CaY2Al9 (space group R-3m) by DFT (r2SCAN) -> shear modulus 35.8 GPa, Young's modulus 93.0 GPa, Poisson ratio 0.30, density 3.22 g/cm³, hydrostatic bulk modulus 76.5 GPa, universal anisotropy index 1.1
Mg2PdSn2 (space group I41/amd) by DFT (r2SCAN) -> energy of formation -0.39 eV/atom
BaPt3GaSi (space group Cmcm) by DFT (r2SCAN) -> interband ε2 (0.5 eV) 27, interband ε2 (0.75 eV) 20, interband ε2 (1 eV) 18, interband ε2 (1.25 eV) 14, interband ε2 (1.5 eV) 13, interband ε2 (2 eV) 11
Zr2NbPt (space group P4/mmm) by DFT (r2SCAN) -> mean Bader basin volume (Zr) 15.2 Å³, mean Bader basin volume (Nb) 21.7 Å³, mean Bader basin volume (Pt) 24.8 Å³
CaEuCu2As2 (space group P-3m1) by DFT (r2SCAN) -> site moments (Eu) 6.83 μB
NaHF2 (space group I4/mcm) by hybrid DFT (HSE06) -> calculated least direct gap 9.49 eV, calculated band gap with spin-orbit coupling 9.45 eV
KSmF4 (space group Pnma) by r2SCAN shifted to the HSE06 gap -> refractive index at long wavelengths 1.51, electronic permittivity 2.29, refractive index at 589 nm 1.52, birefringence at long wavelengths 0.009, birefringence at 589 nm 0.009, Abbe number 99
Ba2ScHfSe6 (space group Fm-3m) by r2SCAN+rVV10 -> nearest neighbours (Hf–Se) 2.60 Å, nearest neighbours (Sc–Se) 2.60 Å, nearest neighbours (Ba–Se) 3.68 Å
PuBO3 (space group P21/m) by DFT (r2SCAN) -> effective density of valence states at 300 K 1.9e+21 per cm³, distance to the next valence band of its spin 0.00 eV
Y3Pd2Au (space group P21/m) by DFT (r2SCAN) -> mean Bader charge (Y) 1.67 e, mean Bader charge (Pd) -1.63 e, mean Bader charge (Au) -1.76 e
Ni6GeSb (space group Pmm2) by DFT (r2SCAN) -> interband ε2 (0.5 eV) 52, interband ε2 (0.75 eV) 36, interband ε2 (1 eV) 29, interband ε2 (1.25 eV) 26, interband ε2 (1.5 eV) 21, interband ε2 (2 eV) 14
Cs3(BH4)(B12H12) (space group P23) by r2SCAN shifted to the HSE06 gap -> refractive index at long wavelengths 1.61, electronic permittivity 2.60, refractive index at 589 nm 1.64, Abbe number 41, onset of direct absorption at 1 per μm 6.76 eV, calculated onset above band gap 0.60 eV
Ca2InGaS5 (space group Cmc21) by r2SCAN shifted to the HSE06 gap -> onset of direct absorption at 1 per μm 3.20 eV, calculated onset above band gap 0.32 eV, onset of direct absorption at 10 per μm 3.70 eV, direct absorption at 589 nm 0.00 per μm, efficiency of an ideal solar cell 0.5 μm thick by direct absorption 3.0 %
Ti4Zn5 (space group I4/mmm) by DFT (r2SCAN) -> resistivity times mean free path along worst axis 35.3 ×10⁻¹⁶ Ω m²
Sr2PdAuAs2 (space group P-6m2) by DFT (r2SCAN) -> states at the Fermi level 0.19 per eV per atom
RhPd6Au (space group P4/mmm) by DFT (r2SCAN) -> bulk modulus 185 GPa
ZrRhZnAl (space group F-43m) by DFT (r2SCAN) -> wavelength (dip in reflectance) 390 nm, reflectance (dip in reflectance) 43 %
V2RuN (space group P63/mmc) by DFT (r2SCAN) -> interband ε2 (0.5 eV) 79, interband ε2 (0.75 eV) 61, interband ε2 (1 eV) 65, interband ε2 (1.25 eV) 53, interband ε2 (1.5 eV) 49, interband ε2 (2 eV) 42
KPt4B4 (space group I4/m) by DFT (r2SCAN) -> wavelength (dip in reflectance) 620 nm, reflectance (dip in reflectance) 43 %
Ni2Pt6Zn (space group P42/mnm) by DFT (r2SCAN) -> sizes of spin moments (with spin-orbit coupling, Ni) 0.91 μB, sizes of spin moments (with spin-orbit coupling, Pt) 0.15 μB, net spin moment (with spin-orbit coupling) 2.52 μB per formula unit
Ni8Rh6Pt (space group P-1) by DFT (r2SCAN) -> resistivity times mean free path along worst axis 11.1 ×10⁻¹⁶ Ω m², spin polarisation of current -22 %
brannerite-type CuV2O6 (space group C2/m) by r2SCAN+U -> mean spins with what they induce (Cu) 1 μB
Ta3NbGa2B2 (space group P3m1) by DFT (r2SCAN) -> mean Bader basin volume (Ta) 14.3 Å³, mean Bader basin volume (Nb) 14.1 Å³, mean Bader basin volume (Ga) 19.4 Å³, mean Bader basin volume (B) 11.8 Å³
Ba2CrMoO6 (space group I4/mmm) by r2SCAN+U -> hole mass (in the ab plane) 1.3 m_e